First-principles data

According to PBEsol, Pd3Ir3GeSi2 (P-6) has a D_calc of 13.25 g/cc, a ⟨dNN⟩ of 2.442 angstrom, a unit-cell parameter a of 6.344 angstrom, a unit-cell edge length c of 3.684 angstrom and a ⟨d⟩ from the Ir site to its 4 NNs of 2.427 angstrom.